Crystal & Symmetry & System & Method & Remark & Result \\
\hline
(110) B1 AlAs surface & - & 13.0 Å thin film & rVV10 & doubtful: it includes the strain energy of another functional's geometry & γ_surf 0.71 J m⁻² \\
SiO2 & - & (001)-oriented film, thickness ≈ 9 Å, S substituted for the outermost O & MS2 & - & valence band maximum below the vacuum level 7.31 eV \\
(110) cubic K3Sb surface & - & 5.9 Å thin film & PBEsol & - & mean nearest-neighbor separation 3.506 Å; geometric slab thickness excluding atomic radii 3.542 Å; shortest interatomic contact 3.495 Å \\
(11-20) Li2TaNbO6 surface & R-3 & 5.2 Å thin film & HSE06@PBE & doubtful: the cells may differ in a second way, such as a distortion that only some of them made, so their differences needn't come from the stated change & valence band maximum below the vacuum level 7.85 eV \\
Zr2GeSiO8 & I-4 & - & PBE & - & V/N 10.4 Å³ per atom \\
YZrPt2 & Amm2 & - & PBEsol & - & mean density of states in a window of roughly ±0.2 eV centred on EF 0.667 states/eV per atom; average electron speed at the Fermi level 4.032 10⁵ m/s \\
(100) TaAs surface & I4_1md & 6.9 Å thin film & PBE & - & γ_surf 2.16 J m⁻² \\
SnSi2Ge3 & Cm & neutral Ge vacancy (V_Ge) (site 4 of 4), 36-atom supercell & PBE & - & average outward displacement of the defect's nearest neighbors -0.036 Å; maximum displacement of a host atom from its unrelaxed position 0.132 Å \\